Calculated properties

With ωB97M-V//ωB97X-D3(BJ), we obtain for the gas-phase abstraction Ir(EtCp)(CO)2 + H → Ir(cyclo[C(CH2CH2)CHCHCHCH])(CO)2 + H2 (remark: this method missed its lab check on activation energies) an activation enthalpy at 298 K (from separated reactants, doublet path) of 37.3 kJ/mol.
Calculations on the gas-phase oxidative addition Ir(EtCp)(CO) + CH3OH → IrH(CH3O)(EtCp)(CO) with PBE0-D3(BJ)//ωB97X-D3(BJ) (remark: the same calculation in ωB97M-V missed its lab check on activation energies; strong spin-orbit coupling is left out) yield an activation enthalpy at 298 K (from separated reactants, singlet path) of -42.7 kJ/mol.
Calculations on the gas-phase abstraction MoCl4 + GeH3 → MoCl3 + GeH3Cl with CCSD(T)//ωB97X-D3(BJ) (remark: the same calculation in ωB97M-V missed its lab check on activation energies; its basis overbinds saddles with such heavy atoms, so the barrier is probably too low) yield an activation enthalpy at 298 K (from separated reactants, quartet path) of -25.6 kJ/mol.
Calculations on the vapor-phase ligand metathesis of SiH₂ClCH₃ with BH₃ giving SiH₃Cl and BH₂CH₃ with PBE0-D3(BJ)//ωB97X-D3(BJ) (remark: not checked against measurements) yield an activation enthalpy at 298 K (from separated reactants, singlet path) of 30.6 kJ/mol.
With r2SCAN-D4//ωB97X-D3(BJ), we obtain for the reaction of SiH(CH₃)(NH₂)₂ with NH₃ to form SiH(NH₂)₃ and CH₄ in the gas phase (remark: the same calculation in ωB97M-V missed its lab check on activation energies) an activation enthalpy at 298 K (from separated reactants, singlet path) of 149.2 kJ/mol.
With CCSD(T)//ωB97X-D3(BJ), we obtain for the gas-phase protolysis TaH2Cl3 + H2 → TaH3Cl2 + HCl (remark: the same calculation in ωB97M-V missed its lab check on activation energies; the saddle lies below the separated products; its basis overbinds saddles with such heavy atoms, so the barrier is probably too low) an activation enthalpy at 298 K (from separated reactants, singlet path) of 126.2 kJ/mol.
With PW6B95-D3(BJ)//ωB97X-D3(BJ), we obtain for the vapor-phase ligand metathesis of SiHBr₃ with SiH₄ giving SiH₂Br₂ and SiH₃Br (remark: not checked against measurements) an activation enthalpy at 298 K (from separated reactants, singlet path) of 171.5 kJ/mol.
Calculations on the gas-phase protolysis Pt(CH3)2(cod) + H2O2 → Pt(CH3)(OOH)(cod) + CH4 (cod: 1,5-cyclooctadiene) with PBE0-D3(BJ)//ωB97X-D3(BJ) (remark: the same calculation in ωB97M-V missed its lab check on activation energies) yield an activation enthalpy at 298 K (from separated reactants, singlet path) of 100.2 kJ/mol.
Calculations on the homogeneous gas reaction in which Pt(CH₂CHCH₂)₂ oxidatively adds CH₄ to afford PtH(CH₂CHCH₂)₂(CH₃) with CCSD(T)//ωB97X-D3(BJ) (remark: the same calculation in ωB97M-V missed its lab check on activation energies; its basis overbinds saddles with such heavy atoms, so the barrier is probably too low) yield an activation enthalpy at 298 K (from separated reactants, singlet path) of 173.0 kJ/mol.
With r2SCAN-D4//ωB97X-D3(BJ), we obtain for the gas-phase abstraction Si(OCH3)4 + CH3 → Si(OCH2)(OCH3)3 + CH4 (remark: the same calculation in ωB97M-V missed its lab check on activation energies) an activation enthalpy at 298 K (from separated reactants, doublet path) of 27.7 kJ/mol.
Calculations on the homogeneous gas reaction in which IrH(CO)₃ oxidatively adds CH₃CH₂I to afford IrH(C₂H₅)I(CO)₃ with CCSD(T)//ωB97X-D3(BJ) (remark: the same calculation in ωB97M-V missed its lab check on activation energies; backside and radical paths weren't searched; its basis overbinds saddles with such heavy atoms, so the barrier is probably too low) yield an activation enthalpy at 298 K (from separated reactants, singlet path) of 100.8 kJ/mol.
Calculations on the gas-phase reaction CF2C(OH)CHC(CF3)OH → CF2CCHC(CF3)O + H2O with ωB97M(2)//PBE0-D3(BJ) (remark: the same calculation in ωB97M-V missed its lab check on main-group barriers) yield an activation enthalpy at 298 K (one step) of 185.1 kJ/mol.
Calculations on the gas-phase protolysis NbHCl4 + H2 → NbH2Cl3 + HCl with PBE0-D3(BJ)//ωB97X-D3(BJ) (remark: the same calculation in ωB97M-V missed its lab check on activation energies; the saddle lies below the separated products) yield an activation enthalpy at 298 K (from separated reactants, singlet path) of 116.3 kJ/mol.
With PBE0-D3(BJ)//ωB97X-D3(BJ), we obtain for the protolysis reaction InF₃(g) + CH₃C(O)OH(g) → In(CH₃C(O)O)F₂(g) + HF(g) (remark: the same calculation in ωB97M-V missed its lab check on activation energies; the saddle lies below the separated products) an activation enthalpy at 298 K (from separated reactants, singlet path) of -94.9 kJ/mol.
With CCSD(T)//ωB97X-D3(BJ), we obtain for the reaction of In(CH₃)₂F with HF to form In(CH₃)F₂ and CH₄ in the gas phase (remark: the same calculation in ωB97M-V missed its lab check on activation energies; its basis overbinds saddles with such heavy atoms, so the barrier is probably too low) an activation enthalpy at 298 K (from separated reactants, singlet path) of 34.1 kJ/mol.
Calculations on the gas-phase protolysis SiClI3 + HI → SiI4 + HCl with CCSD(T)//ωB97X-D3(BJ) (remark: the same calculation in ωB97M-V missed its lab check on activation energies; its basis overbinds saddles with such heavy atoms, so the barrier is probably too low) yield an activation enthalpy at 298 K (from separated reactants, singlet path) of 176.8 kJ/mol.
With ωB97M-V//ωB97X-D3(BJ), we obtain for the gas-phase reaction MoO2Br2 + Si(NH2)(OSiH3)3 → MoO(OSi(OSiH3)3)(NH2)Br2 (second reactant: a molecular model of an amino group on oxide; surface modeled: silicon oxynitride) (remark: not checked against measurements; another of the model's groups binds in the highest saddle, which may lie too low) an activation enthalpy at 298 K (from separated reactants, singlet path) of 9.3 kJ/mol.
Calculations on the gas-phase insertion SiCl4 + SiHCl → SiHCl2SiCl3 with PW6B95-D3(BJ)//ωB97X-D3(BJ) (remark: the same calculation in ωB97M-V missed its lab check on activation energies) yield an activation enthalpy at 298 K (from separated reactants, singlet path) of 4.8 kJ/mol.